Calculations on Bi(Ge) in Ca1 Ge1 O8 P2 (space group C2/c) (1/4 substitution) with EV93 yield a net spin moment of the cell of 1.006 μB and a largest spin moment on one atom of 0.243 μB.
With HSE06, we obtain for O(N) in N2 Te1 U2 (space group I4/mmm) (1/10 substitution) a net spin moment of the cell of 21 μB and a largest spin moment on one atom of 1.733 μB.
With PBEsol, we obtain for a neutral Cs vacancy in CsLaSTe (space group R3m) (28-atom cell) (remark: doubtful) a net spin moment of the cell of 0.317 μB and a largest spin moment on one atom of 0.037 μB.
With HSE06+D3(BJ), we obtain for a neutral V-on-Hf antisite in Hf2TiV2Se10 (space group P-3m1) (45-atom cell) a net spin moment of the cell of 7.589 μB and a largest spin moment on one atom of 1.809 μB.
With vdW-DF2, we obtain for Fe substituting for Cd in Cu2CdSnTe4 (space group I-42m) (1 in 4) (remark: doubtful: the moment doesn't fit the electron count, so bands are partly filled on this k-mesh) a net spin moment of the cell of 3.818 μB and a largest spin moment on one atom of 2.961 μB.
Calculations on neutral Pb(Br) (next to 3 Pb) in a sheet of Br6 Ca1 Pb2 (27 atoms per supercell) with r2SCAN yield a net spin moment of the cell of 1 μB and a largest spin moment on one atom of 0.349 μB.
Calculations on neutral Sb(i) in ordered In0.875Al0.125As0.375Sb0.625 (space group P3m1) (48 atoms per supercell) with HSE06 (remark: doubtful) yield a net spin moment of the cell of 0.015 μB and a largest spin moment on one atom of 0.007 μB.
With r2SCAN+rVV10, we obtain for Co substituting for In (site 2 of 2) in ε-InSe (space group P-6m2) (1 in 16) a net spin moment of the cell of 2 μB and a largest spin moment on one atom of 2.158 μB.
With r2SCAN, we obtain for In(Ge) in Ge1 Hf1 Na2 Se4 (space group P2/m) (1/4 substitution) (remark: doubtful) a net spin moment of the cell of 0.334 μB and a largest spin moment on one atom of 0.060 μB.
With r2SCAN+D3(BJ)-ATM, we obtain for neutral V(Li) (site 1 of 3) in Li5 Nb1 O5 (space group C2/c) (44 atoms per supercell) a net spin moment of the cell of 0.992 μB and a largest spin moment on one atom of 0.235 μB.
Calculations on Zr(La) in Ba2 La1 O6 Ta1 (space group R-3) (1/4 substitution) with DD-RSH-CAM (remark: doubtful) yield a net spin moment of the cell of 0.500 μB and a largest spin moment on one atom of 0.078 μB.
With PBEsol, we obtain for a neutral Mn-on-Sr antisite in SrB2MnO6 (space group R-3) (40-atom cell) a net spin moment of the cell of 17 μB and a largest spin moment on one atom of 4.497 μB.
Calculations on Sr substituting for K in KReO4 (space group C2/c) (1 in 4) with LDA (remark: doubtful) yield a net spin moment of the cell of 0.058 μB and a largest spin moment on one atom of 0.059 μB.
With PBEsol, we obtain for Re(In) in 3R-copper indium oxide (1/7 substitution) (remark: doubtful: the moment doesn't fit the electron count, so bands are partly filled on this k-mesh) a net spin moment of the cell of 2.839 μB and a largest spin moment on one atom of 1.575 μB.
Calculations on As substituting for Se in SiSSe (space group Cmmm) (1 in 16) with PBEsol+SOC yield a net spin moment of the cell of 0.998 μB, a largest spin moment on one atom of 0.344 μB and a largest orbital moment on one atom, in size of 0.013 μB.
With r2SCAN, we obtain for Pt(Ta) in tantalum pentoxide (space group Pmmn) (dopant: Pt, 12.5%) (remark: doubtful: the moment doesn't fit the electron count, so bands are partly filled on this k-mesh) a net spin moment of the cell of 0.875 μB and a largest spin moment on one atom of 0.261 μB.
With N12, we obtain for Pb(Sb) in Sb1 Sr2 (space group I4/mmm) (1/10 substitution) (remark: doubtful) a net spin moment of the cell of 0.006 μB and a largest spin moment on one atom of 0.000 μB.
Calculations on neutral V(Al) (site 2 of 2) in ordered Al2Zr0.5Ti0.5O5 (space group Amm2) (48 atoms per supercell) with optB88-vdW yield a net spin moment of the cell of 3 μB and a largest spin moment on one atom of 0.671 μB.
With r2SCAN, we obtain for neutral Vac(O) (site 1 of 6) in Mg1 O6 Sc2 V1 (space group P1) (30 atoms per supercell) a net spin moment of the cell of 5 μB and a largest spin moment on one atom of 1.545 μB.
Calculations on neutral V(Zn) (next to 1 S and 3 Se) in Cd5 S6 Se1 Zn2 (space group R3m) (42 atoms per supercell) with r2SCAN+rVV10 (remark: doubtful: the moment doesn't fit the electron count, so bands are partly filled on this k-mesh) yield a net spin moment of the cell of 1.008 μB and a largest spin moment on one atom of 0.148 μB.
With PBEsol, we obtain for neutral V(Ga) in ordered Sc0.25Ga0.5Al0.25N (space group P-4m2) (32 atoms per supercell) (remark: doubtful: the cell, or its vacuum, may be too small for this result) a net spin moment of the cell of 0.999 μB and a largest spin moment on one atom of 0.316 μB.
With rev-vdW-DF2, we obtain for neutral V(B) (site 3 of 5) in B6 C1 Li1 (space group Amm2) (64 atoms per supercell) (remark: doubtful) a net spin moment of the cell of 0.327 μB and a largest spin moment on one atom of 0.029 μB.
With HSE06, we obtain for Ir(Zn) in chalcopyrite zinc germanium phosphide (1/8 substitution) (remark: doubtful) a net spin moment of the cell of 0.999 μB.
Calculations on Bi(Te) (site 3 of 3) in ordered HgS0.2Se0.2Te0.6 (space group Cm) (1/9 substitution) with HSE06 (remark: doubtful) yield a net spin moment of the cell of 0.500 μB and a largest spin moment on one atom of 0.068 μB.